Computed values

At the GGA-PBEsol level, the band of the Si-O stretch of O bonded to Si and Zn (one mode per cell) at the reacting site after the step Zn-O-H* + Hf(NMe2)4 → Zn-O-Hf(NMe2)3* + HNMe2 (earlier: ZnMe2 binds at O-H and loses Me as CH4, then H2O replaces the grafted group's Me with OH, releasing CH4) on Q³ α-cristobalite SiO2(101) surface (4.9 SiOH nm⁻²) (supercell cross-section 1.6 nm²) (remark: such values missed their lab check in r2SCAN+rVV10; the product may have lower forms) shows an ω_harm of 1070 cm-1. According to r²SCAN+rVV10, the band of the O-H stretch of OH bonded to Hf (one mode per cell) at the reacting site before the step O-H* + GaEt3 → O-GaEt2* + C2H6 on hydroxylated (-111) face of monoclinic-phase HfO2 with singly coordinated OH at 2.3 nm⁻² and bridging OH at 2.3 nm⁻² (supercell cross-section 1.3 nm²) (remark: such values missed their lab check in r2SCAN+rVV10) has an ω_harm of 3809 cm-1, an anharmonic wavenumber ν̃_anh (Morse approximation) of 3623 cm-1 and a harmonic wavenumber with deuterium substituted for hydrogen of 2772 cm-1. At the GGA-PBEsol level, the band of the Al-C stretch of CH3 bonded to Al and Mo (mixed with the Mo-C stretch of CH3 bonded to Al and Mo; one mode per cell) at the reacting site after the step AlMe3 → AlMe2* + Me* on pristine Mo(110) slab (supercell cross-section 1.1 nm²) (remark: such values missed their lab check in r2SCAN+rVV10; the product may have lower forms) shows an ω_harm of 454 cm-1.